First-principles data

Task: estimate the DD-r2SCAN result for an oxygen vacancy adjacent to a lanthanum-for-hafnium substitution (V_O–La_Hf) in monoclinic hafnium oxide [P2_1/c, No. 14] (at the O site with 3 Hf neighbors (average distance 2.08 Å), spin moment 1 μB in the +2 charge state and 0 μB in the +1 charge state) (remark: the host also self-traps holes; from an extrapolated curve; such barriers missed their lab check, and real ones can be far lower).
Answer: classical capture barrier from the configuration-coordinate curves (hole capture at charge +1) 0.07 eV and Marcus capture barrier (hole capture at charge +1) 0.08 eV